Relaxed structures from a DFT study of a vacancy of S in ZnS (F-43m)

They can include metastable forms, forms that only their symmetry keeps from distorting, and reference structures, such as a clean host or a free molecule. Many lattices were held, and may come from another functional. Learned potentials proposed many of the starting structures, and made any amorphous part.

A supercell with the defect (107 S and 108 Zn atoms), relaxed in r2SCAN:
215
Lattice="0 16.1704 0 -16.1704 0 0 0 0 16.1704" pbc="T T T"
Zn -13.514 2.676 0.013
Zn 0.001 5.385 -0.001
Zn -2.703 8.078 0.008
Zn -5.397 10.772 0.008
Zn -0.029 10.78 0.029
Zn -2.695 13.447 0.029
Zn -8.091 13.477 -0.001
Zn -10.799 16.132 0.013
S -14.849 1.223 1.231
S -12.253 14.797 1.231
S -9.451 1.333 1.335
S -4.025 1.327 1.331
S -12.143 4.024 1.335
S -6.738 4.027 1.337
S -1.33 4.011 1.33
S -14.83 6.736 1.347
S -9.448 6.738 1.337
S -12.148 9.45 1.332
S -9.465 12.145 1.33
S -14.843 12.164 1.311
S -6.74 14.816 1.347
S -1.311 14.803 1.311
S -4.043 6.721 1.35
S -6.754 9.432 1.35
S -1.364 9.42 1.364
S -4.055 12.112 1.364
Zn -16.148 2.608 2.619
Zn -10.868 13.498 2.619
Zn -10.796 2.679 2.688
Zn -5.377 2.675 2.674
Zn -13.489 5.375 2.685
Zn -8.093 5.382 2.674
Zn -2.681 5.361 2.68
Zn -10.8 8.098 2.674
Zn -5.405 8.07 2.693
Zn -0.008 8.078 2.704
Zn -13.493 10.817 2.658
Zn -8.114 10.795 2.68
Zn -2.715 10.76 2.715
Zn -0.029 13.447 2.695
Zn -5.397 13.468 2.704
Zn -13.49 16.156 2.659
Zn -8.1 16.156 2.684
Zn -2.658 16.153 2.658
S -12.148 1.328 4.021
S -6.733 1.332 4.025
S -1.332 1.328 4.025
S -14.836 4 4.001
S -9.441 4.035 4.027
S -4.034 4.024 4.034
S -12.143 6.742 4.025
S -6.75 6.726 4.041
S -1.351 6.721 4.043
S -9.452 9.441 4.034
S -14.83 9.453 4.022
S -12.148 12.144 4.025
S -6.754 12.125 4.043
S -14.834 14.812 4.027
S -9.475 14.81 4.001
S -4.022 14.816 4.022
S -4.061 9.415 4.061
S -1.363 12.112 4.056
Zn -13.485 2.683 5.371
Zn -8.074 2.69 5.367
Zn -2.674 2.676 5.376
Zn -16.162 5.364 5.371
Zn -10.785 5.401 5.367
Zn -5.378 5.381 5.377
Zn -13.486 8.105 5.37
Zn -8.094 8.097 5.378
Zn -2.693 8.07 5.405
Zn -10.8 10.801 5.377
Zn -5.405 10.782 5.405
Zn -0.008 10.772 5.398
Zn -13.498 13.479 5.381
Zn -8.112 13.484 5.371
Zn -2.703 13.468 5.398
Zn -16.167 16.148 5.381
Zn -10.792 16.16 5.371
Zn -5.37 16.16 5.37
S -14.825 1.339 6.731
S -9.43 1.341 6.717
S -4.025 1.332 6.733
S -12.134 4.045 6.717
S -6.73 4.036 6.729
S -1.337 4.027 6.737
S -9.44 6.746 6.729
S -4.041 6.726 6.75
S -14.833 6.751 6.724
S -6.75 9.434 6.75
S -12.143 9.45 6.733
S -14.83 12.128 6.74
S -9.448 12.138 6.737
S -12.137 14.821 6.731
S -6.724 14.812 6.724
S -1.347 14.816 6.74
S -1.35 9.432 6.754
S -4.043 12.125 6.754
Zn -13.471 0.004 8.079
Zn -8.062 0.004 8.062
Zn -16.164 2.676 8.091
Zn -10.765 2.71 8.059
Zn -5.367 2.691 8.074
Zn -13.472 5.413 8.062
Zn -8.069 5.407 8.068
Zn -2.674 5.382 8.093
Zn -16.162 8.104 8.112
Zn -10.785 8.108 8.074
Zn -5.378 8.097 8.094
Zn -13.489 10.79 8.1
Zn -8.093 10.801 8.093
Zn -2.68 10.795 8.114
Zn -10.799 13.482 8.091
Zn -5.371 13.484 8.112
Zn 0.001 13.477 8.091
Zn -2.685 16.157 8.1
S -6.716 1.341 9.43
S -12.116 1.359 9.419
S -4.027 4.035 9.441
S -14.822 4.057 9.419
S -9.421 4.055 9.42
S -6.73 6.746 9.44
S -1.337 6.738 9.448
S -12.134 6.759 9.43
S -9.441 9.448 9.441
S -6.738 12.138 9.448
S -14.817 14.829 9.433
S -9.419 14.824 9.419
S -1.335 1.333 9.451
S -4.034 9.441 9.452
S -14.836 9.474 9.476
S -12.143 12.14 9.452
S -1.33 12.145 9.465
S -4.001 14.81 9.476
Zn -10.746 0.015 10.746
Zn -13.461 2.729 10.746
Zn -8.059 2.71 10.765
Zn -2.689 2.679 10.797
Zn -16.164 5.384 10.799
Zn -10.765 5.416 10.765
Zn -5.367 5.401 10.785
Zn -13.485 8.104 10.793
Zn -8.075 8.108 10.785
Zn -2.674 8.099 10.8
Zn -10.796 10.787 10.797
Zn -5.377 10.801 10.8
Zn -13.513 13.463 10.799
Zn -8.091 13.482 10.799
Zn -0.013 16.132 10.799
Zn -5.371 16.161 10.793
Zn -16.147 10.856 10.868
Zn -2.62 13.498 10.868
S -4.021 1.328 12.148
S -14.828 1.37 12.106
S -9.419 1.359 12.116
S -6.717 4.045 12.134
S -1.336 4.024 12.143
S -12.116 4.056 12.116
S -14.825 6.744 12.137
S -4.025 6.742 12.143
S -9.43 6.759 12.134
S -12.148 9.454 12.148
S -6.734 9.45 12.143
S -1.332 9.451 12.148
S -9.452 12.14 12.143
S -4.025 12.144 12.148
S -12.106 14.818 12.106
S -6.731 14.821 12.137
S -14.849 12.244 12.253
S -1.231 14.797 12.253
Zn -13.245 0.23 13.245
Zn -8.079 0.004 13.471
Zn -10.746 2.729 13.46
Zn -5.371 2.683 13.485
Zn -0.013 2.677 13.513
Zn -13.471 5.396 13.471
Zn -8.062 5.413 13.471
Zn -2.685 5.375 13.489
Zn -16.167 8.094 13.498
Zn -10.793 8.104 13.485
Zn -5.37 8.105 13.486
Zn -13.49 10.817 13.49
Zn -8.1 10.791 13.489
Zn -2.658 10.817 13.493
Zn -10.799 13.463 13.514
Zn -5.381 13.479 13.498
Zn -2.659 16.156 13.49
Zn -15.932 13.714 13.885
S -1.231 1.223 14.849
S -6.731 1.339 14.824
S -12.106 1.369 14.828
S -14.817 4.042 14.817
S -4.001 4 14.836
S -9.419 4.057 14.822
S -12.137 6.744 14.824
S -1.347 6.736 14.83
S -6.724 6.751 14.833
S -14.834 9.449 14.834
S -9.476 9.474 14.836
S -4.022 9.453 14.83
S -6.74 12.128 14.83
S -12.253 12.244 14.849
S -1.311 12.164 14.843
S -9.433 14.828 14.817
S -4.026 14.812 14.834
Zn -13.886 13.714 15.932
Zn -15.932 15.76 15.932
Zn -2.62 2.608 16.147
Zn -10.868 10.856 16.147
Zn -8.091 2.676 16.163
Zn -10.799 5.384 16.163
Zn -5.371 5.364 16.162
Zn -13.498 8.094 16.167
Zn -8.112 8.104 16.162
Zn -5.381 16.148 16.167
